Computed values

At the DFT (r2SCAN) level, BaCaNi₃Ge₂ (space group No. 51) shows a density of states at the Fermi energy of 0.54 per eV per atom.
At the DFT (r2SCAN) level, Ag₃SiCl₂F₆ (space group No. 12) shows a density of states at the Fermi energy of 0.31 per eV per atom.
At the DFT (r2SCAN) level, Ba₂SrIn (space group No. 99) shows a density of states at the Fermi energy of 0.37 per eV per atom.
At the DFT (r2SCAN) level, MoCo₂Ir (space group No. 63) shows a density of states at the Fermi energy of 0.50 per eV per atom.
According to DFT (r2SCAN), Sr₅Au₂Ge₂ (space group No. 64) has a density of states at the Fermi energy of 0.64 per eV per atom.
At the DFT (r2SCAN) level, Y₂NbRh₅Zn₂ (space group No. 127) shows a density of states at the Fermi energy of 0.36 per eV per atom.
According to DFT (r2SCAN), Ba₆Rh₅O₁₆ (space group No. 64) has a density of states at the Fermi energy of 0.25 per eV per atom.
According to DFT (r2SCAN), VCrP₂ (space group No. 164) has a density of states at the Fermi energy of 0.16 per eV per atom.
At the DFT (r2SCAN) level, GdTc₂P₂ (space group No. 139) shows a density of states at the Fermi energy of 0.55 per eV per atom.
At the DFT (r2SCAN) level, CoIr₃ (space group No. 25) shows a density of states at the Fermi energy of 0.78 per eV per atom.
At the DFT (r2SCAN) level, Y₂IrAl₇Ge₄ (space group No. 113) shows a density of states at the Fermi energy of 0.18 per eV per atom.
According to r2SCAN+U+rVV10, RbPbCo₂Br₈ (space group No. 148) has a density of states at the Fermi energy of 0.61 per eV per atom.
At the r2SCAN+rVV10 level, BaPtBiAs (space group No. 63) shows a density of states at the Fermi energy of 0.38 per eV per atom.
According to DFT (r2SCAN), cubic Laves phase GdIr₂ has a density of states at the Fermi energy of 0.45 per eV per atom.
At the r2SCAN+rVV10 level, Ba3SrZn2 (space group P4mm) shows a density of states at the Fermi energy of 0.89 per eV per atom.
At the DFT (r2SCAN) level, TaMo₉ (space group No. 11) shows a density of states at the Fermi energy of 0.53 per eV per atom.
According to r2SCAN+rVV10, Ag₃ThBr₂Cl₆ (space group No. 12) has a density of states at the Fermi energy of 0.55 per eV per atom.
At the DFT (r2SCAN) level, LaYGa (space group No. 62) shows a density of states at the Fermi energy of 0.37 per eV per atom.
According to r2SCAN+rVV10, In₅Te₆ (space group No. 12) has a density of states at the Fermi energy of 0.25 per eV per atom.
According to DFT (r2SCAN), Zn₄Ga₉Al₁₁ (space group No. 65) has a density of states at the Fermi energy of 0.33 per eV per atom.
According to DFT (r2SCAN), Sr2CuZn3Sn4 (space group P-4m2) has a density of states at the Fermi energy of 0.29 per eV per atom.
According to DFT (r2SCAN), La₂Au₅Zn₃ (space group No. 72) has a density of states at the Fermi energy of 0.49 per eV per atom.
According to DFT (r2SCAN), Ca3ZnAl3Si2 (space group P-62m) has a density of states at the Fermi energy of 0.32 per eV per atom.
At the DFT (r2SCAN) level, Sc₃AgAl₂ (space group No. 123) shows a density of states at the Fermi energy of 0.67 per eV per atom.
According to DFT (r2SCAN), Pu₂Mo₃Si₄ (space group No. 14) has a density of states at the Fermi energy of 0.79 per eV per atom.
According to DFT (r2SCAN), Ba₃Al₂Si₃ (space group No. 63) has a density of states at the Fermi energy of 0.20 per eV per atom.
According to DFT (r2SCAN), ScB2C2 (space group Pbam) has a density of states at the Fermi energy of 0.18 per eV per atom.
According to DFT (r2SCAN), PaRuPt2 (space group P4/mmm) has a density of states at the Fermi energy of 0.82 per eV per atom.
According to r2SCAN+rVV10, B2 PuTe has a density of states at the Fermi energy of 0.99 per eV per atom.
According to DFT (r2SCAN), Sc₃Cu₂Ga (space group No. 123) has a density of states at the Fermi energy of 0.62 per eV per atom.
At the DFT (r2SCAN) level, Hf₂MnSi₂ (space group No. 12) shows a density of states at the Fermi energy of 0.53 per eV per atom.
According to DFT (r2SCAN), LaCu₃Ga₂ (space group No. 194) has a density of states at the Fermi energy of 0.43 per eV per atom.